Computed values

| crystal | system | theory | Cu–NH3 bond length [Å] | shortest Cu–OH2 bond length [Å] | length of the longest copper–water bond [Å] |
|---|---|---|---|---|---|
| aqueous species Cu(NH₃)(H₂O)₂⁺ | distorted T-shaped, singlet | B3LYP-D4/C-PCM with no outer waters | 1.941 | 1.978 | 2.330 |